Task: estimate the HSE06 result for Na2Tl2OBr2 in I4/mmm.
Answer: calculated layer band gap 3.38 eV

Q: What does r2SCAN+rVV10 give for Cu4Ge3SiO12 in Pmm2?
A: The calculated layer band gap is 1.72 eV and the calculated layer least direct gap is 1.96 eV.

Q: What does HSE06 give for LiAlP2S6 in C2/c?
A: The calculated layer band gap is 3.94 eV.

Task: estimate the HSE06 result for InTeF in P21/m.
Answer: calculated layer band gap 2.29 eV

Q: What does HSE06 give for C6H10CdN4O8S2 in P21/c?
A: The calculated layer band gap is 5.99 eV.

Q: What does r2SCAN+rVV10 give for NaVO2(IO3)2·H2O in P21?
A: The calculated layer band gap is 3.47 eV, the calculated layer least direct gap is 3.47 eV and the calculated layer band gap with spin-orbit coupling is 3.45 eV.

Q: What does HSE06 give for ScInS3 in P21/m?
A: The calculated layer band gap is 2.89 eV.

Q: What does r2SCAN+rVV10 give for InSe in R3m?
A: The calculated layer band gap is 2.06 eV and the calculated layer least direct gap is 2.13 eV.